Computed values

1. reaction Ru(CH2CHCHCH2)(PhEt)* → Ru(PhEt)* + CH2CHCHCH2* on Ru(10-15) precovered with 5.9 O per nm², 1.69 nm² cell, PhEt: ethylbenzene: rev-vdW-DF2 (remark: the layer rearranges into a higher form than its reference, and a lower one may exist; the search may have missed a lower arrangement of the layer) Ru-C distance in the transition state (breaking bond) 2.79 Å, magnitude of the transition state's imaginary frequency (rigid slab) 21 cm-1, net Bader charge on the adsorbate in the transition state -0.11 e, zero-point correction to the forward barrier 0.00 eV
2. amorphous In-Ga oxide (In:Ga = 2:1), Ga atom (bonded to 4 O; 3.02 Å from the defect) at interstitial H (charge -1; as H on metal; nearest metals In at 1.8 Å, In at 1.8 Å, Ga at 3.0 Å, Ga at 3.1 Å and In at 3.3 Å): DFT (r2SCAN) (remark: not checked against measurements; a learned potential made the glass; usually not the lowest form at this charge; without the cell's charged background, about 0.2 eV higher per unit of positive charge; with the core hole its sign may differ) initial-state Ga 1s binding-energy shift (relative to its element's mean in the defect-free film) -0.22 eV, initial-state Ga 1s binding-energy shift (relative to the same atom without the defect) -0.13 eV
3. fluorinated wurtzite ZnO(10-10) (F coverage 11.9 nm⁻²), surface O atom (bonded to 3 Zn; 2.7 Å below the adsorbate-free surface's top heavy atom) beside intact adsorbed EtSH, surface coverage 0.75 nm⁻²: PBEsol ΔSCF on r²SCAN+rVV10 geometries (remark: its lab check passed, but had no case like this; the surface is metastable, as it has a lower form; a bond of the surface opens) core-level O 1s binding energy (from the vacuum level of the adsorbate-free surface, calibrated to one measured line) 536.60 eV, core-level O 1s binding-energy shift (relative to the substrate's own line) -0.59 eV
4. OH-terminated α-cristobalite SiO2(101) with 4.9 OH nm⁻² as single silanols, reaction Al-O-H* + LaCp3 → Al-O-La(C5H5)2* + CpH (next cycle's ligand exchange; following O-H* + AlMe3 → O-AlMe2* + CH4 and then O-AlMe2* + H2O → O-AlMe(OH)* + CH4 and then O-AlMe(OH)* + H2O → O-Al(OH)2* + CH4; the grafted Al is bonded to one O and one OH of the surface), lateral cell size 1.63 nm²: r²SCAN+rVV10 (remark: the reference surface relaxed to a lower form; the starting fragment isn't quite the equation's) calculated gap of the thin slab with its surface states (before the step) 6.21 eV, calculated gap of the thin slab with its surface states (at the transition state) 3.33 eV, calculated gap of the thin slab with its surface states (after the step, with any gaseous product gone) 3.82 eV
5. amorphous In-Ga-Zn-O (In:Ga:Zn = 1:3:6), O atom (bonded to 1 Ga and 2 Zn; 3.90 Å from the defect) at interstitial H (charge +1; as a hydroxyl; nearest metals Ga at 2.4 Å, Ga at 2.5 Å, Zn at 2.8 Å, In at 3.4 Å and Zn at 3.5 Å): DFT (r2SCAN) (remark: such values missed their lab check; a learned potential made the glass) quadrupole coupling C_Q of ¹⁷O 5.29 MHz, field-gradient asymmetry η 0.27
6. Aurivillius-phase strontium bismuth tantalate (Cmc2_1, no. 36), Bi-site In: DD-RSH-CAM (remark: a further charge may be stable) highest stable charge 0.00 e
7. amorphous indium zinc oxide with an atomic In:Zn ratio of 1:2, In atom (bonded to 4 O; 3.59 Å from the defect) at an O vacancy holding two H (charge 0; as two H on metals; the missing O was bonded to 1 In and 3 Zn; nearest metals Zn at 1.8 Å, In at 1.8 Å, Zn at 2.2 Å, Zn at 2.7 Å and In at 3.2 Å): DFT (r2SCAN) (remark: not checked against measurements; a learned potential made the glass; with the core hole its sign may differ) initial-state In 1s binding-energy shift (relative to its element's mean in the defect-free film) 0.27 eV, initial-state In 1s binding-energy shift (relative to the same atom without the defect) 0.11 eV
8. Hf0.5Zr0.5O2:(Sc,F) in the polar Pca2₁ phase, 3.12% cation-site Sc and 1.56% anion-site F, zero external stress, one Zr16Hf15ScO63F SQS supercell, one domain, index 1 for the long axis and 3 for the polar axis, pointing along P relative to fluorite: DFT (PBEsol) (remark: not checked against measurements) piezoelectric constant e33 -1.38 C/m², piezoelectric constant e31 -1.52 C/m², piezoelectric constant e32 -1.56 C/m², piezoelectric constant e15 -0.25 C/m², piezoelectric constant e24 0.70 C/m²
9. reaction Al(CH3CH(CH2)CH3)3* → Al(CH3CH(CH2)CH3)2* + CH3CH(CH2)CH3* on Al/Cu-terminated θ-CuAl2(101): optB88-vdW//rev-vdW-DF2 (remark: the same calculation in rev-vdW-DF2 missed its lab check) activation barrier from the adsorbed reactant 0.09 eV, energy of the transition state relative to the gas-phase reactant -1.22 eV
10. amorphous gallium zinc oxide with an atomic Ga:Zn ratio of 5:1, O atom (bonded to 3 Ga and 1 Zn; 3.73 Å from the defect) at an O vacancy holding one H (charge +1; as H on metal; the missing O was bonded to 3 Ga; nearest metals Ga at 1.7 Å, Ga at 2.3 Å, Ga at 2.5 Å, Ga at 2.9 Å and Ga at 3.3 Å): DFT (r2SCAN) (remark: not checked against measurements; a learned potential made the glass; without the cell's charged background, about 0.2 eV higher per unit of positive charge; with the core hole its sign may differ) initial-state O 1s binding-energy shift (relative to its element's mean in the defect-free film) 0.27 eV, initial-state O 1s binding-energy shift (relative to the same atom without the defect) 0.10 eV
11. zircon (ZrSiO4), defect pair of Si-site P and a vacant Si site, charge 0, spin 1/2, about Cs symmetry, nucleus: Si with 4 O at 1.62 to 1.64 Å, 4.32 Å from the atom with the most spin, mean of 2 alike: DD-PBE0 on HSE06 geometries (remark: the isotropic part lacks core polarization) isotropic ²⁹Si hyperfine coupling a 0.58 MHz, axial ²⁹Si hyperfine coupling b (A∥ = a + 2b) -0.13 MHz
12. θ-alumina, H interstitial defect, net magnetization 0 μB (q = +1), 1 μB (q = 0): HSE06 + one-dimensional multiphonon theory (remark: one charge is never the lowest (negative U); from an extrapolated curve; other routes probably dominate; such values missed their lab check badly, and real capture can be far faster) direct multiphonon capture cross-section at 300 K (electron capture at charge +1) 2.4e-16 cm², direct multiphonon capture cross-section at 150 K (electron capture at charge +1) 3.1e-16 cm², direct multiphonon capture cross-section at 450 K (electron capture at charge +1) 5.3e-16 cm², direct multiphonon capture coefficient at 300 K (electron capture at charge +1) 4.5e-09 cm³/s, activation energy of the capture cross-section near 300 K (electron capture at charge +1) 0.02 eV
13. Si0.5Ge0.5(100)-(2×1), with one H on each dimer atom, then modified (added HF: 1.6 per nm²), recoil ejection of H from the surface, kick along the outward normal to the H atom, which has 1 H-Ge bond to the surface and is outermost, 1.22 nm² cell at 0 K, one trajectory after a recoil of 3.326 eV: r²SCAN molecular dynamics kinetic energy of the H along the normal (at 2.26 fs) 2.31 eV, kinetic energy of the H along the normal (at 5.24 fs) 1.02 eV, kinetic energy of the H along the normal (at 9.7 fs) 0.46 eV, kinetic energy of the H along the normal (at 16.01 fs) 0.23 eV
14. adsorbate-free Si(111)-2×2 surface with adatoms, gain peak (mostly the Si-H stretch of SiH bonded to three Si) in the infrared difference spectrum (after less before, reacting groups only, field normal to the surface, 20 cm-1 line width) of the step AsH3(g) → AsH2* + H* (at an adatom and the nearest rest atom (bare Si and bare Si)), A_cell = 1.5 nm²: r²SCAN+rVV10 (remark: not checked against measurements; the product may have lower forms) infrared intensity gained (per cell, as that of one line of the same height) 7.6 km/mol
15. transformation of H2O plus Hf(OH)3(OHfF3) into HfF3(OH) plus Hf(OH)4 under aqueous conditions, solutes in molecular (undissociated) form, 1 M in pure water, implicit solvation only: DLPNO-CCSD(T)/CBS//B3LYP-D4 plus ωB97M-V/SMD solvation (remark: checked against only a few measurements) Gibbs energy of reaction at 25 °C 15.8 kJ/mol
16. H-passivated GaN(000-1), reaction NH2(g) + H* → NH3(g) (abstraction by a radical) at a surface N atom, fractional H surface coverage 0.75, slab supercell with 1.05 nm² surface area per side: HSE06-D3(BJ)//r²SCAN+rVV10 (remark: not checked against measurements) adsorption energy before reaction (negative if bound) -0.48 eV, reaction energy (from the separated reactants to the separated products) -0.02 eV, reaction energy (from the separated reactants to the adsorbed products, before desorption) -0.49 eV, desorption energy of the gaseous product 0.47 eV